Relaxed structures from a DFT study of B on Ga's site at the As core of the perfect 60° dislocation in GaAs (F-43m)

They can include metastable forms and reference structures, such as a clean host or a free molecule. Learned potentials proposed many of the starting structures, and made any amorphous part.

The defect in the dipole's cell (As288BGa287, charge +2), relaxed in r2SCAN:
576
Lattice="18.9511 -19.7375 -0.8986 22.6495 19.7375 0.508 0 0 16.0337" pbc="T T T"
As 24.824 -0.437 -0.227
As 23.015 -3.712 0.007
Ga 18.331 -2.877 -0.011
Ga 25.325 -2.876 0.012
Ga 23.186 -6.179 0.137
As 16.087 -3.745 0.079
As 20.643 -16.858 0.21
Ga 23.015 -16.023 0.214
As 23.189 -13.56 0.236
Ga 25.564 -12.8 0.234
As 25.613 -10.3 0.221
Ga 20.93 -9.453 0.221
As 20.874 -6.991 0.159
As 27.961 -6.932 0.202
Ga 16.265 -6.187 0.219
As 30.34 -3.443 0.188
As 11.02 -0.592 0.242
Ga 16.119 -16.033 0.268
As 16.274 -13.577 0.331
Ga 18.579 -12.739 0.267
As 18.623 -10.282 0.268
Ga 27.956 -9.455 0.265
Ga 30.303 -6.002 0.27
Ga 14.067 -9.472 0.387
As 14.005 -7.048 0.389
Ga 11.601 -2.958 0.374
As 11.782 -10.28 0.518
Ga 32.881 -2.744 0.494
Ga 9.46 -6.331 0.61
As 7.156 -7.042 0.726
As 9.438 -3.941 0.729
As 40.462 -0.434 0.654
As 33.508 -0.32 0.74
Ga 35.918 0.444 0.694
As 36.457 2.872 0.841
Ga 5.174 -2.85 0.881
Ga 8.166 0.349 0.995
Ga 1.246 0.438 1.027
Ga 32.139 3.971 1.011
Ga 34.442 7.051 0.965
As 5.74 -0.444 1.078
As 8.827 2.752 1.128
As 32.13 6.359 1.068
As 29.904 3.108 1.154
As 11.314 6 1.249
Ga 27.563 7.076 1.246
Ga 29.813 10.287 1.166
Ga 11.357 3.455 1.265
Ga 13.649 6.921 1.327
As 13.658 9.441 1.275
As 27.521 9.497 1.261
Ga 16.002 10.269 1.349
Ga 25.331 13.592 1.342
Ga 25.45 3.739 1.42
As 18.402 6.15 1.409
As 25.313 6.186 1.358
Ga 20.709 6.98 1.406
As 20.668 9.443 1.377
Ga 22.972 10.281 1.353
As 23.029 12.739 1.381
As 16.068 12.758 1.354
Ga 18.428 13.558 1.395
As 25.509 16.044 1.422
As 14.42 -0.533 1.546
As 16.247 2.837 1.463
As 23.212 2.856 1.51
Ga 18.553 3.684 1.494
As 18.635 16.024 1.457
Ga 21.012 16.868 1.461
Ga 16.66 0.39 1.66
Ga 23.622 0.415 1.734
As 21.361 -0.442 1.75
As 28.278 -0.363 1.775
As 19.512 -3.713 2.017
Ga 21.796 -2.885 1.981
As 26.607 -3.664 2.06
Ga 14.911 -2.917 2.058
Ga 28.954 -2.778 2.12
Ga 30.274 0.898 2.071
Ga 19.534 -16.024 2.221
Ga 22.042 -12.734 2.24
As 22.095 -10.269 2.227
Ga 24.431 -9.469 2.217
As 17.417 -7.007 2.225
As 24.394 -6.989 2.155
Ga 19.7 -6.17 2.154
Ga 26.721 -6.146 2.182
As 17.199 -16.882 2.26
As 19.711 -13.565 2.263
Ga 15.179 -12.723 2.348
As 29.12 -10.323 2.292
Ga 17.484 -9.456 2.276
As 31.48 -6.891 2.307
As 15.197 -10.287 2.378
Ga 12.855 -6.234 2.397
As 12.711 -3.816 2.366
Ga 10.633 -9.498 2.538
Ga 33.858 -6.125 2.453
As 34.024 -3.639 2.505
As 10.598 -7.095 2.591
Ga 36.461 -2.862 2.566
As 36.988 -0.43 2.683
Ga 39.373 0.418 2.668
Ga 6.07 -6.205 2.756
Ga 8.447 -3.074 2.794
Ga 32.578 0.728 2.789
As 6.153 -3.776 2.864
Ga 35.46 3.796 2.864
As 2.289 -0.414 3.046
As 33.171 3.087 2.986
As 35.537 6.22 2.951
As 9.025 -0.707 3.065
Ga 4.667 0.434 3.074
As 5.207 2.862 3.107
Ga 7.654 3.616 3.133
Ga 30.996 7.121 3.093
As 30.962 9.523 3.15
Ga 28.765 3.904 3.174
As 7.762 6.105 3.159
As 28.717 6.312 3.233
Ga 10.14 6.887 3.233
As 12.667 2.715 3.312
Ga 12.489 10.315 3.258
Ga 26.391 10.305 3.281
As 26.423 12.742 3.331
Ga 13.138 0.252 3.439
As 26.601 2.91 3.43
Ga 14.987 3.641 3.426
As 14.878 6.125 3.356
As 21.88 6.156 3.416
Ga 17.206 6.966 3.4
Ga 24.16 7.004 3.365
As 17.18 9.443 3.363
As 24.111 9.454 3.35
Ga 19.508 10.263 3.381
As 19.574 12.731 3.399
Ga 21.902 13.566 3.394
Ga 24.441 16.892 3.441
As 19.763 2.855 3.524
Ga 22.041 3.699 3.498
As 22.106 16.026 3.462
As 17.883 -0.441 3.715
Ga 20.152 0.407 3.712
Ga 27.048 0.491 3.728
As 24.824 -0.438 3.78
As 23.016 -3.716 4.015
Ga 18.324 -2.875 3.994
Ga 25.325 -2.877 4.02
Ga 23.188 -6.183 4.145
As 16.079 -3.744 4.083
As 20.647 -16.859 4.219
Ga 23.028 -16.026 4.214
As 23.191 -13.56 4.244
As 25.611 -10.281 4.237
Ga 20.932 -9.454 4.229
As 20.875 -6.991 4.167
As 27.962 -6.926 4.213
Ga 16.26 -6.186 4.226
As 30.342 -3.439 4.197
Ga 16.12 -16.035 4.275
As 16.276 -13.579 4.337
Ga 25.557 -12.771 4.259
Ga 18.582 -12.741 4.273
As 18.625 -10.284 4.275
Ga 27.957 -9.445 4.278
Ga 30.304 -5.997 4.28
Ga 14.062 -9.463 4.391
As 13.996 -7.037 4.388
Ga 11.631 -2.999 4.41
As 11.11 -0.63 4.367
As 11.776 -10.267 4.524
Ga 32.885 -2.742 4.502
Ga 9.469 -6.349 4.633
As 7.159 -7.044 4.738
As 40.439 -0.434 4.673
As 33.516 -0.32 4.747
Ga 35.928 0.442 4.701
As 9.459 -3.967 4.763
As 36.459 2.87 4.848
Ga 5.174 -2.85 4.893
Ga 32.14 3.973 5.02
Ga 34.44 7.06 4.972
As 5.721 -0.438 5.086
Ga 8.147 0.339 5.085
Ga 1.209 0.443 5.055
As 8.825 2.748 5.146
As 32.13 6.362 5.076
As 29.904 3.111 5.162
Ga 29.812 10.286 5.176
Ga 11.355 3.459 5.276
As 11.315 6.005 5.26
Ga 13.651 6.924 5.336
Ga 27.562 7.076 5.255
As 13.659 9.444 5.284
As 27.521 9.497 5.27
Ga 25.449 3.739 5.428
As 18.404 6.151 5.418
As 25.313 6.185 5.367
Ga 20.71 6.98 5.415
As 20.669 9.443 5.386
Ga 16.003 10.27 5.358
Ga 22.973 10.281 5.362
As 23.029 12.739 5.391
As 16.067 12.759 5.363
Ga 18.426 13.557 5.405
Ga 25.332 13.591 5.351
As 25.509 16.043 5.434
As 16.25 2.837 5.473
As 23.211 2.856 5.519
Ga 18.555 3.685 5.504
As 18.629 16.023 5.468
Ga 21.003 16.865 5.475
As 14.427 -0.53 5.562
Ga 16.665 0.391 5.677
Ga 23.621 0.415 5.741
As 21.359 -0.443 5.756
As 28.278 -0.362 5.784
As 19.51 -3.713 6.021
Ga 21.794 -2.886 5.986
As 26.606 -3.663 6.07
Ga 14.919 -2.916 6.072
Ga 28.954 -2.777 6.129
Ga 30.275 0.898 6.074
Ga 19.533 -16.024 6.228
Ga 22.043 -12.735 6.249
As 22.095 -10.27 6.237
Ga 24.431 -9.469 6.237
As 17.416 -7.008 6.229
As 24.394 -6.989 6.169
Ga 19.698 -6.17 6.16
Ga 26.721 -6.146 6.194
As 17.198 -16.881 6.269
As 19.711 -13.564 6.273
As 29.12 -10.322 6.303
Ga 17.483 -9.457 6.281
As 31.48 -6.891 6.316
Ga 15.179 -12.722 6.351
As 15.196 -10.285 6.379
Ga 12.863 -6.248 6.417
As 12.73 -3.835 6.4
Ga 33.857 -6.125 6.463
As 34.023 -3.639 6.515
Ga 10.633 -9.497 6.556
As 10.601 -7.094 6.62
Ga 36.459 -2.862 6.579
As 36.985 -0.43 6.699
Ga 39.37 0.419 6.691
Ga 6.073 -6.2 6.765
Ga 8.463 -3.069 6.817
Ga 32.579 0.727 6.793
As 6.165 -3.77 6.873
Ga 35.46 3.795 6.869
As 33.172 3.086 6.993
As 35.538 6.219 6.953
As 2.285 -0.412 7.057
Ga 4.66 0.441 7.085
As 5.205 2.866 7.117
Ga 7.654 3.617 7.146
Ga 30.996 7.121 7.103
As 9.029 -0.703 7.154
Ga 28.764 3.905 7.183
As 7.762 6.106 7.171
As 28.718 6.313 7.242
Ga 10.139 6.888 7.244
As 30.963 9.523 7.16
As 12.663 2.712 7.32
Ga 12.489 10.315 7.268
Ga 26.393 10.307 7.29
As 26.427 12.744 7.34
As 26.6 2.91 7.439
Ga 14.985 3.639 7.434
As 14.877 6.122 7.364
As 21.881 6.157 7.425
Ga 17.205 6.965 7.409
Ga 24.161 7.005 7.374
As 17.18 9.443 7.372
As 24.112 9.456 7.359
Ga 19.508 10.263 7.39
As 19.575 12.73 7.408
Ga 21.903 13.566 7.404
Ga 13.129 0.248 7.451
As 19.764 2.855 7.534
Ga 22.041 3.7 7.507
As 22.106 16.026 7.472
Ga 24.44 16.893 7.452
As 17.891 -0.443 7.726
Ga 20.158 0.407 7.721
Ga 27.048 0.493 7.736
As 24.824 -0.436 7.788
As 23.013 -3.712 8.022
Ga 18.332 -2.877 8.004
Ga 25.324 -2.875 8.028
As 16.089 -3.749 8.092
As 20.641 -16.857 8.228
Ga 23.014 -16.024 8.216
Ga 20.929 -9.454 8.237
As 20.873 -6.991 8.174
As 27.96 -6.932 8.224
Ga 16.267 -6.19 8.234
Ga 23.185 -6.178 8.154
As 30.34 -3.443 8.206
Ga 16.119 -16.032 8.283
As 16.273 -13.576 8.344
As 23.189 -13.561 8.254
Ga 25.564 -12.802 8.286
Ga 18.579 -12.739 8.281
As 18.622 -10.282 8.282
As 25.613 -10.301 8.255
Ga 27.955 -9.454 8.292
Ga 30.302 -6.002 8.29
Ga 14.068 -9.474 8.4
As 14.007 -7.05 8.401
Ga 11.639 -2.997 8.431
As 11.123 -0.627 8.438
As 11.783 -10.282 8.529
Ga 32.881 -2.743 8.512
As 7.163 -7.038 8.748
Ga 9.466 -6.324 8.658
As 40.455 -0.433 8.69
Ga 35.918 0.445 8.711
As 9.456 -3.934 8.807
As 33.508 -0.32 8.756
Ga 5.178 -2.846 8.899
As 36.458 2.872 8.856
Ga 32.14 3.97 9.027
Ga 34.443 7.049 8.978
As 5.723 -0.434 9.092
Ga 1.236 0.44 9.081
As 32.131 6.358 9.083
Ga 8.146 0.339 9.178
As 8.821 2.746 9.16
As 29.904 3.108 9.169
Ga 29.816 10.29 9.186
Ga 11.349 3.455 9.283
As 11.312 6 9.269
Ga 13.647 6.92 9.344
Ga 27.564 7.078 9.263
As 13.657 9.44 9.293
As 27.524 9.5 9.28
Ga 25.45 3.74 9.436
As 18.402 6.149 9.427
As 25.314 6.187 9.375
Ga 20.709 6.98 9.424
As 20.669 9.443 9.395
Ga 16.001 10.268 9.367
Ga 22.973 10.281 9.37
As 23.031 12.74 9.4
As 16.067 12.758 9.373
Ga 18.427 13.557 9.415
Ga 25.334 13.594 9.359
As 25.513 16.047 9.443
As 16.246 2.833 9.482
As 23.212 2.857 9.527
Ga 18.552 3.683 9.513
As 18.633 16.024 9.479
Ga 21.008 16.868 9.488
As 14.44 -0.541 9.562
Ga 16.673 0.387 9.686
As 21.362 -0.442 9.766
As 28.276 -0.363 9.791
Ga 23.623 0.416 9.75
As 19.514 -3.714 10.032
Ga 21.796 -2.884 9.997
As 26.605 -3.663 10.077
Ga 14.929 -2.923 10.08
Ga 28.952 -2.778 10.137
Ga 30.272 0.897 10.086
Ga 19.531 -16.02 10.239
As 22.093 -10.27 10.244
Ga 24.428 -9.465 10.24
As 17.418 -7.008 10.24
As 24.391 -6.986 10.174
Ga 19.7 -6.17 10.17
Ga 26.719 -6.145 10.201
As 17.197 -16.88 10.277
As 19.707 -13.562 10.28
Ga 22.038 -12.735 10.257
As 29.116 -10.342 10.314
Ga 17.484 -9.457 10.291
As 31.477 -6.899 10.325
Ga 15.18 -12.724 10.362
As 15.198 -10.289 10.392
Ga 12.871 -6.259 10.425
As 12.742 -3.847 10.41
Ga 33.854 -6.129 10.471
As 34.02 -3.642 10.523
Ga 10.639 -9.517 10.555
As 10.614 -7.119 10.615
Ga 36.456 -2.863 10.586
As 36.98 -0.43 10.705
Ga 39.363 0.421 10.695
Ga 6.078 -6.198 10.775
Ga 32.576 0.727 10.804
As 6.173 -3.763 10.878
Ga 8.452 -3.002 10.861
Ga 35.46 3.794 10.879
As 33.171 3.085 11.002
As 35.538 6.217 10.964
As 2.33 -0.412 11.086
Ga 4.726 0.443 11.119
As 5.185 2.871 11.119
Ga 30.997 7.117 11.11
Ga 7.638 3.533 11.184
Ga 28.765 3.902 11.19
As 7.764 6.046 11.201
As 28.718 6.31 11.25
As 30.964 9.518 11.167
As 12.656 2.698 11.321
Ga 10.131 6.86 11.261
Ga 12.483 10.304 11.278
Ga 26.395 10.31 11.299
As 26.431 12.749 11.348
As 8.958 -0.602 11.357
Ga 13.131 0.243 11.436
As 26.6 2.909 11.447
Ga 14.982 3.632 11.446
As 14.873 6.115 11.372
As 21.882 6.158 11.433
Ga 17.202 6.962 11.418
Ga 24.162 7.006 11.383
As 17.178 9.44 11.38
As 24.114 9.458 11.367
Ga 19.507 10.263 11.399
As 19.576 12.73 11.417
Ga 21.906 13.568 11.413
As 19.765 2.855 11.541
Ga 22.043 3.7 11.515
As 22.115 16.028 11.483
Ga 24.453 16.897 11.466
As 17.893 -0.443 11.737
Ga 20.16 0.408 11.731
Ga 27.048 0.491 11.744
As 24.824 -0.437 11.797
As 23.014 -3.712 12.032
Ga 18.334 -2.877 12.014
Ga 25.325 -2.876 12.037
As 16.091 -3.748 12.106
As 20.639 -16.857 12.237
Ga 23.015 -16.024 12.233
Ga 20.929 -9.454 12.246
As 20.874 -6.991 12.184
As 27.96 -6.931 12.23
Ga 16.268 -6.189 12.245
Ga 23.185 -6.179 12.162
As 30.34 -3.443 12.214
Ga 16.119 -16.033 12.293
As 23.187 -13.56 12.262
Ga 25.558 -12.786 12.275
Ga 18.578 -12.739 12.291
As 18.623 -10.282 12.292
As 25.609 -10.292 12.254
Ga 27.955 -9.453 12.295
Ga 30.302 -6.002 12.297
As 16.273 -13.577 12.355
Ga 14.068 -9.475 12.412
As 14.009 -7.051 12.415
Ga 11.64 -3.002 12.429
As 11.782 -10.281 12.542
Ga 32.88 -2.744 12.52
As 11.147 -0.625 12.459
Ga 9.475 -6.37 12.642
As 40.445 -0.433 12.691
Ga 35.918 0.444 12.72
As 7.161 -7.049 12.754
As 9.474 -3.99 12.77
As 33.509 -0.321 12.765
Ga 5.249 -2.791 12.903
As 36.458 2.871 12.866
Ga 32.14 3.97 13.036
Ga 34.443 7.05 12.989
As 5.975 -0.35 13.098
B 8.123 0.26 13.105
Ga 1.22 0.441 13.075
As 32.13 6.359 13.092
As 8.699 2.421 13.159
As 29.904 3.108 13.178
Ga 29.814 10.281 13.192
Ga 11.295 3.333 13.293
As 11.286 5.927 13.275
Ga 27.563 7.074 13.271
As 13.647 9.417 13.3
As 27.521 9.495 13.287
Ga 25.45 3.739 13.445
As 18.405 6.151 13.435
As 25.313 6.185 13.383
Ga 13.628 6.884 13.352
Ga 20.712 6.983 13.431
As 20.673 9.447 13.403
Ga 15.993 10.257 13.374
Ga 22.978 10.289 13.378
As 16.062 12.75 13.38
As 23.043 12.751 13.406
Ga 18.423 13.553 13.422
Ga 25.35 13.614 13.366
As 25.559 16.075 13.447
As 16.251 2.833 13.49
As 23.212 2.856 13.535
Ga 18.556 3.684 13.52
As 18.629 16.021 13.485
Ga 21.005 16.866 13.491
As 14.431 -0.534 13.574
Ga 16.668 0.385 13.694
As 21.362 -0.442 13.775
As 28.277 -0.363 13.8
Ga 23.624 0.416 13.759
As 19.514 -3.714 14.042
Ga 21.797 -2.885 14.006
As 26.606 -3.664 14.086
Ga 14.924 -2.914 14.089
Ga 28.953 -2.778 14.146
Ga 30.273 0.898 14.094
Ga 19.531 -16.02 14.247
Ga 24.429 -9.465 14.246
As 24.392 -6.986 14.183
Ga 19.701 -6.17 14.18
Ga 26.72 -6.146 14.209
As 17.197 -16.88 14.286
As 19.707 -13.562 14.29
Ga 22.039 -12.735 14.265
As 22.093 -10.27 14.253
As 29.117 -10.341 14.314
Ga 17.484 -9.457 14.301
As 17.419 -7.008 14.251
As 31.477 -6.899 14.331
Ga 15.18 -12.724 14.373
As 15.198 -10.289 14.403
Ga 12.867 -6.252 14.434
As 12.736 -3.839 14.417
Ga 33.854 -6.129 14.478
As 34.02 -3.642 14.531
Ga 10.637 -9.511 14.569
As 10.609 -7.112 14.627
Ga 36.457 -2.863 14.594
As 36.98 -0.43 14.713
Ga 39.364 0.42 14.702
Ga 6.064 -6.21 14.776
Ga 8.436 -3.069 14.778
Ga 32.576 0.727 14.812
As 6.15 -3.782 14.886
As 8.899 -0.658 14.897
Ga 35.46 3.794 14.888
As 2.346 -0.413 15.048
As 33.171 3.085 15.011
As 35.538 6.217 14.974
Ga 4.748 0.44 15.077
As 5.188 2.871 15.142
Ga 7.639 3.539 15.127
Ga 30.997 7.118 15.119
Ga 28.765 3.902 15.199
As 7.765 6.051 15.164
Ga 10.133 6.861 15.248
As 30.963 9.519 15.176
As 12.666 2.7 15.338
As 28.718 6.31 15.259
Ga 12.484 10.304 15.281
Ga 26.39 10.304 15.305
Ga 14.986 3.638 15.447
As 14.875 6.118 15.381
As 21.881 6.157 15.441
Ga 17.204 6.964 15.424
Ga 24.16 7.004 15.39
As 17.179 9.441 15.387
As 24.11 9.454 15.375
Ga 19.508 10.264 15.405
As 19.577 12.731 15.423
As 26.42 12.74 15.356
Ga 21.907 13.569 15.417
Ga 13.129 0.242 15.463
As 19.765 2.855 15.55
As 26.601 2.909 15.456
Ga 22.042 3.699 15.524
As 22.118 16.029 15.483
Ga 24.458 16.898 15.455
As 17.892 -0.443 15.743
Ga 20.159 0.408 15.739
Ga 27.048 0.492 15.753
